Formula  Space group  Case  Method  Remark  Defect formation enthalpy ΔH$_{f}$ [eV]
Al$_{3}$B$_{5}$N$_{8}$  Cm  neutral Vac$_{\mathrm{B}}$ (site 4 of 5), 32-atom cell, μ$_{i}$ = μ$_{i}$(pure element)  r²SCAN+D4  doubtful: it includes the strain energy of another functional's geometry  7.05
WMo4C5  Amm2  neutral W-on-Mo antisite (site 1 of 2), 30-atom cell, from the pure elements  PBEsol  -  -0.04
hcp Cu  -  neutral Cu$_{\mathrm{i}}$, 36-atom cell, μ$_{i}$ = μ$_{i}$(pure element)  MACE-MPA-0 (machine-learned potential)  -  3.44
CdHgSeTe  P3m1  neutral Hg$_{\mathrm{Se}}$, 36-atom cell, μ$_{i}$ = μ$_{i}$(pure element)  PET-OMat-S+D3(BJ) (machine-learned potential)  -  2.48
Ta$_{2}$NbN$_{3}$  P$\bar{6}$2c  neutral N$_{\mathrm{i}}$, 36-atom cell, μ$_{i}$ = μ$_{i}$(pure element)  PBEsol  -  0.79
BiSbSe$_{2}$Te  -  neutral Vac$_{\mathrm{Sb}}$ in a sheet, 20-atom cell, μ$_{i}$ = μ$_{i}$(pure element)  PBE  doubtful: it includes the strain energy of another functional's geometry  2.24
TaNbN$_{2}$  P$\bar{6}$m2  neutral Nb$_{\mathrm{Ta}}$, 48-atom cell, μ$_{i}$ = μ$_{i}$(pure element)  PBE  doubtful: it includes the strain energy of another functional's geometry  -0.21
rhombohedral Sb  R$\bar{3}$m  neutral N$_{\mathrm{i}}$, 32-atom cell, μ$_{i}$ = μ$_{i}$(pure element)  PBE  -  2.33
WRuSi  P31m  neutral Vac$_{\mathrm{W}}$, 27-atom cell, μ$_{i}$ = μ$_{i}$(pure element)  r2SCAN  -  1.22
Mo4AlCP2  P-3m1  neutral Mo vacancy (next to 3 P), 32-atom cell, from the pure elements  PBE  -  1.24
C49 TiSi$_{2}$  Cmcm  neutral Vac$_{\mathrm{Si}}$ (8-fold site), 30-site supercell, μ_Si at the Si-rich limit  PET-OMAD-S (machine-learned potential)  -  1.60
Ge$_{2}$Si$_{5}$  P1  neutral Vac$_{\mathrm{Si}}$ (site 4 of 10), 28-site supercell, μ_Ge at the Ge-rich limit  LDA  doubtful: it includes the strain energy of another functional's geometry  3.04
LiCuO  C2/m  neutral Vac$_{\mathrm{Cu}}$ (5-fold site), 24-atom cell, μ$_{i}$ = μ$_{i}$(pure element)  PBE  -  0.38
cubic double perovskite Sr$_{2}$AlTaO$_{6}$  -  neutral Vac$_{\mathrm{Sr}}$, 40-atom cell, μ$_{i}$ = μ$_{i}$(pure element)  PBE  doubtful: it includes the strain energy of another functional's geometry  8.07
Hf$_{3}$TaSe$_{7}$Te  P3m1  neutral Vac$_{\mathrm{Se}}$ (site 7 of 7), 36-atom cell, μ$_{i}$ = μ$_{i}$(pure element)  rev-vdW-DF2  doubtful: it includes the strain energy of another functional's geometry  3.92
PtPd$_{5}$GeSi$_{2}$  P1  neutral Ge$_{\mathrm{Pd}}$ (site 5 of 5), 27-atom cell, μ$_{i}$ = μ$_{i}$(pure element)  WC  doubtful: it includes the strain energy of another functional's geometry  1.85
SnGeSi$_{4}$N$_{8}$  Pm  neutral Vac$_{\mathrm{N}}$ (site 6 of 8), 28-atom cell, μ$_{i}$ = μ$_{i}$(pure element)  PBE+D3  doubtful: it includes the strain energy of another functional's geometry  5.07
BaSrTi2O6  R3m  neutral Ba interstitial, 30-atom cell, from the pure elements  PBEsol  doubtful: it includes the strain energy of another functional's geometry  4.98
H$_{2}$MnO$_{2}$  C2/m  neutral H$_{\mathrm{i}}$, 30-atom cell, μ$_{i}$ = μ$_{i}$(pure element)  rSCAN  doubtful: it includes the strain energy of another functional's geometry  2.80
TiVCN  P4/mmm  neutral Va$_{\mathrm{N}}$, 32-atom cell, μ$_{i}$ = μ$_{i}$(pure element)  PBEsol  -  2.58
HfTiGe$_{2}$Si$_{2}$  F222  neutral Vac$_{\mathrm{Si}}$, 36-atom cell, μ$_{i}$ = μ$_{i}$(pure element)  MACE-MPA-0 (machine-learned potential)  -  1.56
ZnO  I4/mmm  neutral O vacancy, under -0.8% of biaxial strain in the (001) plane, 32-atom cell, Zn-rich  PW91  doubtful: it includes the strain energy of another functional's geometry  1.35
6H-ZnS  P63mc  neutral S vacancy (site 1 of 3), 36-atom cell, Zn-rich  PBE  -  1.94
alpha-NaH$_{2}$N  Fddd  neutral Na$_{\mathrm{i}}$, 32-atom cell, μ$_{i}$ = μ$_{i}$(pure element)  PBEsol  -  0.78